## Ru(0001) surface with a 1/4 ML p(2×2) oxygen adlayer in hcp hollow sites, Cl atom (bonded to Mo, and to 2 Ru of the surface) of intact adsorbed MoOCl4, coverage 0.99 × 10¹⁴ cm⁻²
r2SCAN on r2SCAN+rVV10 geometries results
remark: at best metastable, as a reacted form is lower
initial-state Bader charge of Cl (no core hole): -0.43 e
Cl Bader charge (core-hole state, incl. hole charge): 0.00 e
ΔN_Bader of the adsorbate (core-hole state minus ground state, overestimates charge transfer): 0.68

## hydroxylated monoclinic ZrO2(-111), with 4.5 bridging OH per nm², Cl atom (in Cl3Hf; bonded to Hf, and to Zr of the surface; accepting an H bond from O) of the adsorbed product of the step O-H* + HfCl4 → O-HfCl3* + HCl, coverage 0.75 per nm²
r2SCAN on r2SCAN+rVV10 geometries results
remark: the product may have lower forms
initial-state Bader charge of Cl (no core hole): -0.68 e
Cl Bader charge (core-hole state, incl. hole charge): 0.04 e
ΔN_Bader of the adsorbate (core-hole state minus ground state, overestimates charge transfer): 0.24

## pristine RuAl(110), Cl atom (bonded to Nb) of intact adsorbed NbCl5, coverage 1.00 × 10¹⁴ cm⁻²
r2SCAN on r2SCAN+rVV10 geometries results
remark: at best metastable, as a reacted form is lower
initial-state Bader charge of Cl (no core hole): -0.53 e

## hydroxyl-covered monoclinic HfO2(-111) with OH densities of 2.3 nm⁻² (terminal) and 2.3 nm⁻² (bridging), Cl atom (bonded to Mo; one of 2 alike) of intact adsorbed MoOCl4, coverage 0.76 × 10¹⁴ cm⁻²
r2SCAN on r2SCAN+rVV10 geometries results
remark: partly dissociated, with a bond stretched by over 18%; a bond of the surface opens; less sure, as electrons probably drifted into a level that the hole pulls down
Cl Bader charge (core-hole state, incl. hole charge): 0.11 e
ΔN_Bader of the adsorbate (core-hole state minus ground state, overestimates charge transfer): 0.32

## amorphous Al2O3 surface with OH at an areal density of 7.2 nm⁻², Cl atom (bonded to Si; Cl-Si 2.03 Å; one of 4 alike) of intact adsorbed Si2Cl6, coverage 0.90 × 10¹⁴ cm⁻²
r2SCAN on r2SCAN+rVV10 geometries results
remark: one small patch, and a learned potential made the glass; the surface is metastable, as it has a lower form; a bond of the surface opens
initial-state Bader charge of Cl (no core hole): -0.73 e
Cl Bader charge (core-hole state, incl. hole charge): 0.03 e
ΔN_Bader of the adsorbate (core-hole state minus ground state, overestimates charge transfer): 0.08
highest minus lowest initial-state Cl 2p3/2 core-level shift (CLS) among like atoms: 0.25 eV

## uncovered (111) face of rhodium, Cl atom (bonded to H, and to Rh of the surface) of intact adsorbed HCl, coverage 1.01 × 10¹⁴ cm⁻²
r2SCAN on r2SCAN+rVV10 geometries results
remark: at best metastable, as a reacted form is lower
initial-state Bader charge of Cl (no core hole): -0.30 e
Cl Bader charge (core-hole state, incl. hole charge): 0.09 e
ΔN_Bader of the adsorbate (core-hole state minus ground state, overestimates charge transfer): 0.59

## Mo(110)-(2×1) with 0.5 ML of O in threefold hollow sites, Cl atom (bonded to 3 Mo of the surface) of reacted SiCl4 (split into Cl3Si (on O) and Cl (on Mo)), coverage 0.89 × 10¹⁴ cm⁻²
r2SCAN on r2SCAN+rVV10 geometries results
remark: other products may be lower
initial-state Bader charge of Cl (no core hole): -0.55 e
Cl Bader charge (core-hole state, incl. hole charge): -0.04 e
ΔN_Bader of the adsorbate (core-hole state minus ground state, overestimates charge transfer): 0.50

## single Cl atom inserted into amorphous Ta2N, in one cell, at the highest saddle of the easiest endless path, with nearby atoms Ta 2.37, Ta 2.37, Ta 2.37, Ta 2.38, Ta 2.63, Ta 2.78 Å away
r²SCAN results
remark: a learned potential made the glass
partial charge on chlorine from Bader analysis: -1.08 e
approximate partial atomic volume of chlorine: 17.2 Å³
largest shift in a host atom's position (one tantalum atom): 0.64 Å